Calculated properties

At the r²SCAN+rVV10 shifted to the HSE06 gap level, Cs4U(SCN)8 (No. 85) shows a direct absorption edge (α = 1 μm⁻¹) of 2.96 eV, a calculated offset of the absorption onset above the band gap of 0.02 eV, a direct absorption edge (α = 10 μm⁻¹) of 4.17 eV, a coefficient of direct absorption for 589 nm light of 0.00 per μm and a photovoltaic efficiency limit of a 0.5 μm film from direct optical transitions of 1.6 %.
According to r²SCAN shifted to the HSE06 gap, Cs2CuF4 (No. 139) has a direct absorption edge (α = 1 μm⁻¹) of 7.25 eV, a calculated offset of the absorption onset above the band gap of 2.12 eV, a direct absorption edge (α = 10 μm⁻¹) of 7.41 eV, a coefficient of direct absorption for 589 nm light of 0.00 per μm and a photovoltaic efficiency limit of a 0.5 μm film from direct optical transitions of 0.0 %.
According to r²SCAN+U+rVV10 shifted to the HSE06 gap, CrO(AsO4) (P21/c) has a direct absorption edge (α = 1 μm⁻¹) of 3.14 eV, a calculated offset of the absorption onset above the band gap of 0.08 eV, a direct absorption edge (α = 10 μm⁻¹) of 3.58 eV, a coefficient of direct absorption for 589 nm light of 0.00 per μm and a photovoltaic efficiency limit of a 0.5 μm film from direct optical transitions of 3.2 %.
According to r²SCAN+rVV10 shifted to the HSE06 gap, Cs2BeSe2 (No. 65) has a direct absorption edge (α = 1 μm⁻¹) of 4.22 eV, a calculated offset of the absorption onset above the band gap of 0.55 eV, a direct absorption edge (α = 10 μm⁻¹) of 4.46 eV, a coefficient of direct absorption for 589 nm light of 0.00 per μm and a photovoltaic efficiency limit of a 0.5 μm film from direct optical transitions of 0.0 %.
According to r²SCAN+rVV10 shifted to the HSE06 gap, MnGeS3 (No. 14) has a direct absorption edge (α = 1 μm⁻¹) of 3.13 eV, a calculated offset of the absorption onset above the band gap of 0.28 eV, a direct absorption edge (α = 10 μm⁻¹) of 3.47 eV, a coefficient of direct absorption for 589 nm light of 0.00 per μm and a photovoltaic efficiency limit of a 0.5 μm film from direct optical transitions of 3.0 %.
According to r²SCAN+rVV10 shifted to the HSE06 gap, ordered Rb0.375K0.625Cl (No. 166) has a direct absorption edge (α = 1 μm⁻¹) of 6.49 eV, a calculated offset of the absorption onset above the band gap of 0.01 eV, a direct absorption edge (α = 10 μm⁻¹) of 7.24 eV, a coefficient of direct absorption for 589 nm light of 0.00 per μm and a photovoltaic efficiency limit of a 0.5 μm film from direct optical transitions of 0.0 %.
According to r²SCAN+U+rVV10 shifted to the HSE06 gap, MoI3 (No. 193) has a direct absorption edge (α = 1 μm⁻¹) of 2.86 eV, a calculated offset of the absorption onset above the band gap of 0.28 eV, a direct absorption edge (α = 10 μm⁻¹) of 3.17 eV, a coefficient of direct absorption for 589 nm light of 0.00 per μm and a photovoltaic efficiency limit of a 0.5 μm film from direct optical transitions of 5.6 %.
According to r²SCAN shifted to the HSE06 gap, BiNbO4 (C2/c) has a direct absorption edge (α = 1 μm⁻¹) of 3.76 eV, a calculated offset of the absorption onset above the band gap of 0.24 eV, a direct absorption edge (α = 10 μm⁻¹) of 4.28 eV, a coefficient of direct absorption for 589 nm light of 0.00 per μm and a photovoltaic efficiency limit of a 0.5 μm film from direct optical transitions of 0.3 %.
According to r²SCAN+rVV10 shifted to the HSE06 gap, C17H19ClN2S (No. 7) has a direct absorption edge (α = 1 μm⁻¹) of 5.15 eV, a calculated offset of the absorption onset above the band gap of 0.06 eV, a direct absorption edge (α = 10 μm⁻¹) of 5.35 eV, a coefficient of direct absorption for 589 nm light of 0.00 per μm and a photovoltaic efficiency limit of a 0.5 μm film from direct optical transitions of 0.0 %.
According to r²SCAN shifted to the HSE06 gap, Na4SnO4 (No. 2) has a direct absorption edge (α = 1 μm⁻¹) of 3.80 eV, a calculated offset of the absorption onset above the band gap of 0.03 eV, a direct absorption edge (α = 10 μm⁻¹) of 4.22 eV, a coefficient of direct absorption for 589 nm light of 0.00 per μm and a photovoltaic efficiency limit of a 0.5 μm film from direct optical transitions of 0.3 %.
At the r²SCAN+U shifted to the HSE06 gap level, BaCuCo2F8 (No. 2) shows a direct absorption edge (α = 1 μm⁻¹) of 3.78 eV, a calculated offset of the absorption onset above the band gap of 0.32 eV, a direct absorption edge (α = 10 μm⁻¹) of 4.70 eV, a coefficient of direct absorption for 589 nm light of 0.00 per μm and a photovoltaic efficiency limit of a 0.5 μm film from direct optical transitions of 0.3 %.
According to r²SCAN shifted to the HSE06 gap, Cu3In3Ta2S8 (No. 5) has a direct absorption edge (α = 1 μm⁻¹) of 2.86 eV, a calculated offset of the absorption onset above the band gap of 0.18 eV, a direct absorption edge (α = 10 μm⁻¹) of 3.07 eV, a coefficient of direct absorption for 589 nm light of 0.00 per μm and a photovoltaic efficiency limit of a 0.5 μm film from direct optical transitions of 6.0 %.
According to r²SCAN+rVV10 shifted to the HSE06 gap, FrAuO2 (No. 63) has a direct absorption edge (α = 1 μm⁻¹) of 3.90 eV, a calculated offset of the absorption onset above the band gap of 0.62 eV, a direct absorption edge (α = 10 μm⁻¹) of 4.57 eV, a coefficient of direct absorption for 589 nm light of 0.00 per μm and a photovoltaic efficiency limit of a 0.5 μm film from direct optical transitions of 0.3 %.
According to r²SCAN shifted to the HSE06 gap, Ra2AgScO4 (No. 123) has a direct absorption edge (α = 1 μm⁻¹) of 3.52 eV, a calculated offset of the absorption onset above the band gap of 0.26 eV, a direct absorption edge (α = 10 μm⁻¹) of 3.87 eV, a coefficient of direct absorption for 589 nm light of 0.00 per μm and a photovoltaic efficiency limit of a 0.5 μm film from direct optical transitions of 1.1 %.
According to r²SCAN shifted to the HSE06 gap, PdTiTeO6 (No. 163) has a direct absorption edge (α = 1 μm⁻¹) of 3.15 eV, a calculated offset of the absorption onset above the band gap of 0.05 eV, a direct absorption edge (α = 10 μm⁻¹) of 3.17 eV, a coefficient of direct absorption for 589 nm light of 0.00 per μm and a photovoltaic efficiency limit of a 0.5 μm film from direct optical transitions of 3.1 %.
According to r²SCAN+rVV10 shifted to the HSE06 gap, PuIBrCl (Imm2) has a direct absorption edge (α = 1 μm⁻¹) of 3.47 eV, a calculated offset of the absorption onset above the band gap of 0.77 eV, a direct absorption edge (α = 10 μm⁻¹) of 3.63 eV, a coefficient of direct absorption for 589 nm light of 0.00 per μm and a photovoltaic efficiency limit of a 0.5 μm film from direct optical transitions of 1.5 %.
At the r²SCAN+rVV10 shifted to the HSE06 gap level, B8P4Br6 (No. 2) shows a direct absorption edge (α = 1 μm⁻¹) of 4.42 eV, a calculated offset of the absorption onset above the band gap of 0.23 eV, a direct absorption edge (α = 10 μm⁻¹) of 4.70 eV, a coefficient of direct absorption for 589 nm light of 0.00 per μm and a photovoltaic efficiency limit of a 0.5 μm film from direct optical transitions of 0.0 %.
At the r²SCAN shifted to the HSE06 gap level, SrBiGaO4 (No. 63) shows a direct absorption edge (α = 1 μm⁻¹) of 3.80 eV, a calculated offset of the absorption onset above the band gap of 0.86 eV, a direct absorption edge (α = 10 μm⁻¹) of 3.85 eV, a coefficient of direct absorption for 589 nm light of 0.00 per μm and a photovoltaic efficiency limit of a 0.5 μm film from direct optical transitions of 0.2 %.
According to r²SCAN shifted to the HSE06 gap, Li3CeS3 (No. 148) has a direct absorption edge (α = 1 μm⁻¹) of 3.48 eV, a calculated offset of the absorption onset above the band gap of 0.04 eV, a direct absorption edge (α = 10 μm⁻¹) of 5.88 eV, a coefficient of direct absorption for 589 nm light of 0.00 per μm and a photovoltaic efficiency limit of a 0.5 μm film from direct optical transitions of 0.8 %.
At the r²SCAN+rVV10 shifted to the HSE06 gap level, C7H8ClCuN3O2 (No. 2) shows a direct absorption edge (α = 1 μm⁻¹) of 3.53 eV, a calculated offset of the absorption onset above the band gap of 0.00 eV, a direct absorption edge (α = 10 μm⁻¹) of 3.58 eV, a coefficient of direct absorption for 589 nm light of 0.00 per μm and a photovoltaic efficiency limit of a 0.5 μm film from direct optical transitions of 0.6 %.
At the r²SCAN+U shifted to the HSE06 gap level, huntite-type YCr3(BO3)4 shows a direct absorption edge (α = 1 μm⁻¹) of 5.02 eV, a calculated offset of the absorption onset above the band gap of 0.20 eV, a direct absorption edge (α = 10 μm⁻¹) of 5.40 eV, a coefficient of direct absorption for 589 nm light of 0.00 per μm and a photovoltaic efficiency limit of a 0.5 μm film from direct optical transitions of 0.0 %.
According to r²SCAN shifted to the HSE06 gap, Ta3Sb(PO4)6 (R3) has a direct absorption edge (α = 1 μm⁻¹) of 3.64 eV, a calculated offset of the absorption onset above the band gap of 0.06 eV, a direct absorption edge (α = 10 μm⁻¹) of 4.27 eV, a coefficient of direct absorption for 589 nm light of 0.00 per μm and a photovoltaic efficiency limit of a 0.5 μm film from direct optical transitions of 0.8 %.
According to r²SCAN+rVV10 shifted to the HSE06 gap, Tl2Cd3Cl8 (No. 12) has a direct absorption edge (α = 1 μm⁻¹) of 4.66 eV, a calculated offset of the absorption onset above the band gap of 0.13 eV, a direct absorption edge (α = 10 μm⁻¹) of 5.06 eV, a coefficient of direct absorption for 589 nm light of 0.00 per μm and a photovoltaic efficiency limit of a 0.5 μm film from direct optical transitions of 0.0 %.
According to r²SCAN+U shifted to the HSE06 gap, CrVO4-type TiPO4 (Cmcm) has a direct absorption edge (α = 1 μm⁻¹) of 3.46 eV, a calculated offset of the absorption onset above the band gap of 0.22 eV, a direct absorption edge (α = 10 μm⁻¹) of 5.12 eV, a coefficient of direct absorption for 589 nm light of 0.00 per μm and a photovoltaic efficiency limit of a 0.5 μm film from direct optical transitions of 1.0 %.
According to r²SCAN shifted to the HSE06 gap, SrPdV2O8 (No. 164) has a direct absorption edge (α = 1 μm⁻¹) of 3.26 eV, a calculated offset of the absorption onset above the band gap of 0.05 eV, a direct absorption edge (α = 10 μm⁻¹) of 3.31 eV, a coefficient of direct absorption for 589 nm light of 0.00 per μm and a photovoltaic efficiency limit of a 0.5 μm film from direct optical transitions of 2.4 %.
According to r²SCAN shifted to the HSE06 gap, La2WO6 (No. 19) has a direct absorption edge (α = 1 μm⁻¹) of 4.92 eV, a calculated offset of the absorption onset above the band gap of 0.21 eV, a direct absorption edge (α = 10 μm⁻¹) of 5.14 eV, a coefficient of direct absorption for 589 nm light of 0.00 per μm and a photovoltaic efficiency limit of a 0.5 μm film from direct optical transitions of 0.0 %.
At the r²SCAN+U shifted to the HSE06 gap level, UGeO4 (No. 141) shows a direct absorption edge (α = 1 μm⁻¹) of 3.32 eV, a calculated offset of the absorption onset above the band gap of 0.25 eV, a direct absorption edge (α = 10 μm⁻¹) of 5.58 eV, a coefficient of direct absorption for 589 nm light of 0.00 per μm and a photovoltaic efficiency limit of a 0.5 μm film from direct optical transitions of 2.0 %.
According to r²SCAN+U shifted to the HSE06 gap, K3Sr2UO6 (No. 12) has a direct absorption edge (α = 1 μm⁻¹) of 4.20 eV, a calculated offset of the absorption onset above the band gap of 0.24 eV, a direct absorption edge (α = 10 μm⁻¹) of 5.80 eV, a coefficient of direct absorption for 589 nm light of 0.00 per μm and a photovoltaic efficiency limit of a 0.5 μm film from direct optical transitions of 0.0 %.
According to r²SCAN shifted to the HSE06 gap, BaSr2WN4 (No. 61) has a direct absorption edge (α = 1 μm⁻¹) of 3.47 eV, a calculated offset of the absorption onset above the band gap of 0.09 eV, a direct absorption edge (α = 10 μm⁻¹) of 3.67 eV, a coefficient of direct absorption for 589 nm light of 0.00 per μm and a photovoltaic efficiency limit of a 0.5 μm film from direct optical transitions of 1.4 %.
According to r²SCAN+rVV10 shifted to the HSE06 gap, RbAgThS3 (No. 63) has a direct absorption edge (α = 1 μm⁻¹) of 3.62 eV, a calculated offset of the absorption onset above the band gap of 0.24 eV, a direct absorption edge (α = 10 μm⁻¹) of 3.94 eV, a coefficient of direct absorption for 589 nm light of 0.00 per μm and a photovoltaic efficiency limit of a 0.5 μm film from direct optical transitions of 0.9 %.
At the r²SCAN+rVV10 shifted to the HSE06 gap level, C7H14ClNS2Sn (No. 2) shows a direct absorption edge (α = 1 μm⁻¹) of 4.64 eV, a calculated offset of the absorption onset above the band gap of 0.09 eV, a direct absorption edge (α = 10 μm⁻¹) of 4.69 eV, a coefficient of direct absorption for 589 nm light of 0.00 per μm and a photovoltaic efficiency limit of a 0.5 μm film from direct optical transitions of 0.0 %.
According to r²SCAN+rVV10 shifted to the HSE06 gap, K2HfBr2Cl4 (No. 12) has a direct absorption edge (α = 1 μm⁻¹) of 5.08 eV, a calculated offset of the absorption onset above the band gap of 0.03 eV, a direct absorption edge (α = 10 μm⁻¹) of 5.18 eV, a coefficient of direct absorption for 589 nm light of 0.00 per μm and a photovoltaic efficiency limit of a 0.5 μm film from direct optical transitions of 0.0 %.